rev-vdW-DF2 predicts that PF3 adsorbed on Co/Si-terminated CoSi(100) precovered with 15.4 Si per nm² (1.17 nm² cell) has a shortest bond from adsorbate P to surface Si of 2.31 Å and a longest F-P bond length within the adsorbate of 1.63 Å. r²SCAN+rVV10 gives PH3 on clean Si0.5Ge0.5(100)-p(2×2) with buckled dimers (coverage 0.82 × 10¹⁴ cm⁻², molecular state) (remark: one random arrangement of the alloy) a shortest bond from adsorbate P to surface Si of 2.29 Å and a largest change in P-H bond length on adsorption of -0.011 Å. rev-vdW-DF2 predicts that P2 adsorbed on RhSi(011) (MnP type, b < a < c setting) with Si termination has a shortest bond from adsorbate P to surface Si of 2.23 Å, a shortest bond from adsorbate P to surface Rh of 2.42 Å and a P-P bond length within the adsorbate of 2.25 Å. rev-vdW-DF2 gives Si-terminated hexagonal MoSi2(10-11) with adsorbed PH2 (remark: the surface itself rearranges) a shortest bond from adsorbate P to surface Si of 2.30 Å, a shortest bond from adsorbate P to surface Mo of 2.46 Å and a longest P-H bond length within the adsorbate of 1.43 Å. rev-vdW-DF2 gives atomic P adsorbed on Ni/Si-terminated NiSi(010) (axes b < a < c) a shortest bond from adsorbate P to surface Si of 2.22 Å and a shortest bond from adsorbate P to surface Ni of 2.27 Å.